crystal; system; theory; remark; result
2H-WS2 (P63/mmc) with N on 2.08% of the S sites (7.7×10²⁰ cm⁻³); bulk layered crystal, periodic array of neutral dopants, at the undoped r2SCAN+rVV10 lattice, no spin-orbit coupling; r2SCAN on r2SCAN+rVV10 geometries; not checked against measurements; "dopant-induced shift of the lowest CBM sublevel 0.023 eV; spectral weight of the lowest level formed by splitting of the conduction band edge Ec 52 %; doping-induced shift of the second-lowest level of the split conduction band edge 0.075 eV; CB-edge spectral weight in the 2nd-lowest split level 28 %; ΔE on doping (3rd-lowest sublevel of the split CB edge) 0.198 eV; spectral weight of the third-lowest level into which the conduction band edge splits 14 %"
Ge (Fd-3m) doped with 0.781 at.% substitutional Te (3.4×10²⁰ cm⁻³); periodic dopants in charge state q = 0, undoped lattice parameters from r2SCAN, w/o SOC, CB edge taken as Ec(L); TASK on r2SCAN geometries; "not checked against measurements; its carriers are neither clearly free nor bound"; "dopant-induced shift of the lowest CBM sublevel -0.329 eV; spectral weight of the lowest level formed by splitting of the conduction band edge Ec 15 %; doping-induced shift of the second-lowest level of the split conduction band edge -0.035 eV; CB-edge spectral weight in the 2nd-lowest split level 74 %"
Cl-substituted 2H-MoSe2 (P63/mmc, 2.08% of Se replaced, N_Cl = 6.7×10²⁰ cm⁻³); periodically doped bulk layered solid, neutral dopants, cell held at the pristine r2SCAN+rVV10 size and shape, no spin-orbit interaction; TASK on r2SCAN+rVV10 geometries; "not checked against measurements; its carriers are neither clearly free nor bound; the conduction band edge is ill-defined"; "dopant-induced shift of the lowest CBM sublevel -0.136 eV; spectral weight of the lowest level formed by splitting of the conduction band edge Ec 25 %; doping-induced shift of the second-lowest level of the split conduction band edge -0.014 eV; CB-edge spectral weight in the 2nd-lowest split level 71 %"
3C-SiC:Ge (F-43m, 1.56% of C sites, [Ge] = 7.6×10²⁰ cm⁻³); periodic charge-neutral doping, pristine r2SCAN lattice constants, SOC not included; HSE06 on r2SCAN geometries; not checked against measurements; "dopant-induced shift of the lowest CBM sublevel -0.106 eV; spectral weight of the lowest level formed by splitting of the conduction band edge Ec 33 %; doping-induced shift of the second-lowest level of the split conduction band edge 0.028 eV; CB-edge spectral weight in the 2nd-lowest split level 66 %"
heavily tellurium-doped GaN (P63mc, 6.25% of the nitrogen replaced, 2.7×10²¹ dopant atoms/cm³); periodic charge-neutral doping, pristine r2SCAN lattice constants, SOC not included; TASK on r2SCAN geometries; "not checked against measurements; its carriers are neither clearly free nor bound; the conduction band edge is ill-defined"; "dopant-induced shift of the lowest CBM sublevel -0.970 eV; spectral weight of the lowest level formed by splitting of the conduction band edge Ec 47 %; doping-induced shift of the second-lowest level of the split conduction band edge 0.908 eV; CB-edge spectral weight in the 2nd-lowest split level 38 %"
4H-SiC (P63mc) with As on 2.08% of the Si sites (1.0×10²¹ cm⁻³); periodic array of neutral dopants, site beside 4 C (quasi-cubic), at the undoped r2SCAN lattice, site symmetry 3m, no spin-orbit coupling; HSE06 on r2SCAN geometries; "not checked against measurements; another form is close in energy, and other methods may prefer it"; "dopant-induced shift of the lowest CBM sublevel -0.147 eV; spectral weight of the lowest level formed by splitting of the conduction band edge Ec 18 %; doping-induced shift of the second-lowest level of the split conduction band edge -0.062 eV; CB-edge spectral weight in the 2nd-lowest split level 78 %"
3C-SiC (F-43m) with N on 3.12% of the C sites (1.5×10²¹ cm⁻³); periodic array of neutral dopants, at the undoped r2SCAN lattice, no spin-orbit coupling; HSE06 on r2SCAN geometries; not checked against measurements; "dopant-induced shift of the lowest CBM sublevel -0.257 eV; spectral weight of the lowest level formed by splitting of the conduction band edge Ec 33 %; doping-induced shift of the second-lowest level of the split conduction band edge -0.021 eV; CB-edge spectral weight in the 2nd-lowest split level 67 %"
4H-SiC (P63mc) with a substitutional Sb concentration of 1.3×10²¹/cm³ (2.78% of C lattice sites); periodic supercell, dopant charge state q = 0, h site next to 4 Si, undoped r2SCAN cell parameters, site point group 3m, SOC not included; LAK on r2SCAN geometries; "not checked against measurements; another form is close in energy, and other methods may prefer it"; "dopant-induced shift of the lowest CBM sublevel -0.318 eV; spectral weight of the lowest level formed by splitting of the conduction band edge Ec 68 %; doping-induced shift of the second-lowest level of the split conduction band edge -0.041 eV; CB-edge spectral weight in the 2nd-lowest split level 22 %"
4H-SiC (P63mc) with Ge on 6.25% of the Si sites (3.0×10²¹ cm⁻³); periodic array of neutral dopants, site beside 4 C (hexagonal), at the undoped r2SCAN lattice, site symmetry 3m, no spin-orbit coupling; LAK on r2SCAN geometries; "not checked against measurements; another form is close in energy, and other methods may prefer it"; "dopant-induced shift of the lowest CBM sublevel -0.006 eV; spectral weight of the lowest level formed by splitting of the conduction band edge Ec 27 %; doping-induced shift of the second-lowest level of the split conduction band edge 0.060 eV; CB-edge spectral weight in the 2nd-lowest split level 58 %; ΔE on doping (3rd-lowest sublevel of the split CB edge) 0.234 eV; spectral weight of the third-lowest level into which the conduction band edge splits 13 %"
3C-SiC (F-43m) with N on 3.12% of the Si sites (1.5×10²¹ cm⁻³); periodic array of neutral dopants, at the undoped r2SCAN lattice, site symmetry 3m, no spin-orbit coupling; HSE06 on r2SCAN geometries; not checked against measurements; "shift due to doping of the lowest-lying minority-spin state of the split conduction band minimum (CBM) 0.009 eV; spectral wt. (lowest CB-edge sublevel, minority spin) 26 %; doping-induced shift of the second-lowest level of the split conduction band edge (minority spin) 0.153 eV; spectral weight of the second-lowest CBM-derived level (minority spin) 65 %"
4H-SiC (P63mc) with a substitutional Sn concentration of 3.0×10²¹/cm³ (6.25% of C lattice sites); periodic supercell, dopant charge state q = 0, h site next to 4 Si, undoped r2SCAN cell parameters, site point group 3m, SOC not included; TASK on r2SCAN geometries; "not checked against measurements; another form is close in energy, and other methods may prefer it; the doped cell is a semimetal; the conduction band edge is ill-defined"; "dopant-induced shift of the lowest CBM sublevel -3.092 eV; spectral weight of the lowest level formed by splitting of the conduction band edge Ec 9 %; doping-induced shift of the second-lowest level of the split conduction band edge -0.192 eV; CB-edge spectral weight in the 2nd-lowest split level 38 %; ΔE on doping (3rd-lowest sublevel of the split CB edge) 0.490 eV; spectral weight of the third-lowest level into which the conduction band edge splits 39 %"
3C-SiC (space group F-43m) doped with 1.5×10²¹ cm⁻³ Te occupying 3.12% of the C sites; periodic charge-neutral doping, pristine r2SCAN lattice constants, SOC not included; r²SCAN; not checked against measurements; "dopant-induced shift of the lowest CBM sublevel -0.771 eV; spectral weight of the lowest level formed by splitting of the conduction band edge Ec 31 %; doping-induced shift of the second-lowest level of the split conduction band edge 0.049 eV; CB-edge spectral weight in the 2nd-lowest split level 66 %"
heavily carbon-doped InP (F-43m, 1.2×10²¹ dopant atoms/cm³ on 6.25% of the indium sites); periodic array of neutral dopants, at the undoped r2SCAN+rVV10 lattice, site symmetry 3m, no spin-orbit coupling; r²SCAN; "not checked against measurements; another form is close in energy, and other methods may prefer it"; "lowest majority-spin CBM sublevel shift (doped minus undoped) -1.222 eV; spectral weight of the lowest CBM-derived majority-spin level 7 %; majority-spin energy shift due to doping of the second-lowest-lying level of the split conduction band bottom -0.619 eV; spectral weight of the second-lowest level into which the conduction band edge splits (majority spin) 11 %; shift on doping of the third-lowest level into which the conduction band edge splits (majority spin) -0.415 eV; spectral weight of the third-lowest level into which the conduction band edge splits (majority spin) 51 %"
ZnO (P63mc) with Ta on 2.78% of the Zn sites (1.2×10²¹ cm⁻³); periodic array of neutral dopants, at the undoped r2SCAN lattice, site symmetry 3m, no spin-orbit coupling; r²SCAN; "not checked against measurements; its carriers are neither clearly free nor bound; the conduction band edge is ill-defined"; "dopant-induced shift of the lowest CBM sublevel -0.508 eV; spectral weight of the lowest level formed by splitting of the conduction band edge Ec 56 %; doping-induced shift of the second-lowest level of the split conduction band edge 0.910 eV; CB-edge spectral weight in the 2nd-lowest split level 37 %"
GaAs (F-43m) with S on 3.12% of the As sites (6.9×10²⁰ cm⁻³); periodic array of neutral dopants, at the undoped r2SCAN lattice, no spin-orbit coupling; r²SCAN; not checked against measurements; "dopant-induced shift of the lowest CBM sublevel -0.158 eV; spectral weight of the lowest level formed by splitting of the conduction band edge Ec 86 %; doping-induced shift of the second-lowest level of the split conduction band edge 0.250 eV; CB-edge spectral weight in the 2nd-lowest split level 12 %"
Ge (Fd-3m) doped with 1.85 at.% substitutional N (8.1×10²⁰ cm⁻³); periodic dopants in charge state q = 0, undoped lattice parameters from r2SCAN, w/o SOC, CB edge taken as Ec(L); TASK on r2SCAN geometries; "not checked against measurements; the conduction band edge is ill-defined"; "dopant-induced shift of the lowest CBM sublevel -0.843 eV; spectral weight of the lowest level formed by splitting of the conduction band edge Ec 28 %; doping-induced shift of the second-lowest level of the split conduction band edge 0.216 eV; CB-edge spectral weight in the 2nd-lowest split level 69 %"